First-principles data

PBEsol on HSE06 geometries run on HfO4Zr (Pc, no. 7), point defect La_Hf, polar orthorhombic phase, Hf and Zr in alternate (001) planes, charge 0, spin 1/2, about C1 symmetry, nucleus: Zr with 7 O at 2.03 to 2.27 Å, 2.27 Å from the atom with the most spin (remark: a lower, rearranged state exists; the defect's images may have set the spin's place; the isotropic part lacks core polarization) finished: Zr-91 spin-dipolar hyperfine constant A_dip (A∥ = A_iso + 2A_dip) = -0.64 MHz
DD-PBE0 on HSE06 geometries run on monoclinic ZrO2 (P21/c), F on O's site, charge 0, spin 1/2, on the O site with 3 Zr at a mean 2.09 Å, about C1 symmetry, nucleus: Zr with 7 O at 2.03 to 2.29 Å, 3.95 Å from the atom with the most spin (remark: hardly checked against measurements for such a metal; the orbital term is left out, and may be large; the isotropic part lacks core polarization) finished: Zr-91 spin-dipolar hyperfine constant A_dip (A∥ = A_iso + 2A_dip) = 0.86 MHz